Ti$_{4}$Zn (No. 139), Nb replacing Ti (next to 12 Ti), 1 out of 20
functional: r²SCAN+rVV10+SOC
remark: doubtful: it includes the strain energy of another functional's geometry
substitution energy E$_{sub}$: 0.11 eV